CdAl2SnAs4 (#82) by r2SCAN meta-GGA -> bulk elastic modulus 65 GPa
Mg6Ti9N16 (#12) by r2SCAN meta-GGA -> enthalpy of formation -1.56 eV/atom